{"compound": "ZnBe3Te4", "space_group": "Pmn21", "method": "r2SCAN+rVV10", "rigidity modulus [GPa]": 37, "Young's modulus E [GPa]": 92}